Crystal; Case; Theory; Remark; Isotropic hyperfine interaction constant of the ¹⁷O nucleus [MHz]; Smallest-magnitude principal value of the ¹⁷O hyperfine tensor [MHz]; ¹⁷O HFC tensor principal value of intermediate magnitude [MHz]; Oxygen-17 principal hyperfine parameter A of largest magnitude [MHz]
am-Ga2O3; "O atom (neighbours Ga at 1.79 Å (which has 3 O), Ga at 1.90 Å (5 O), Ga at 2.21 Å (5 O); 2.64 Å from the defect) at an O vacancy with one H 2.1 Å away (charge 0; as H on metal; the missing O was bonded to 3 Ga; the metals nearest to the vacant site are Ga at 1.1 Å, Ga at 1.8 Å, Ga at 3.0 Å, Ga at 3.5 Å and Ga at 3.7 Å)"; LAK on r2SCAN geometries; "not checked against measurements; a learned potential made the glass; this form is never the stable one in HSE06"; -39.8; -21.6; -23.0; -74.8
amorphous multicomponent oxide with In, Ga and Zn cations in a mole ratio of 1:1:2; "O atom (neighbours Ga at 1.89 Å (which has 4 O), Zn at 1.93 Å (3 O), Zn at 2.02 Å (4 O), In at 2.59 Å (6 O); 3.14 Å from the defect) at an O vacancy holding one H (charge 0; as H on metal; the missing O was bonded to 3 In and 1 Zn; nearest metals Zn at 1.9 Å, In at 2.0 Å, In at 2.3 Å, In at 2.6 Å and Zn at 3.7 Å)"; r2SCAN; "not checked against measurements; a learned potential made the glass; it may ionize in a larger cell; this form is never the stable one in HSE06"; -101; -93.0; -93.0; -117